{"compound": "Be-doped (10^19.1 cm⁻³) GaP alloyed with 10% GaAs and grown at 1000 °C with an anion share of 0.45", "method": "r2SCAN", "remark": "in holes, at the solubility limit", "base-10 logarithm of the doping limit per cm³": 20.34}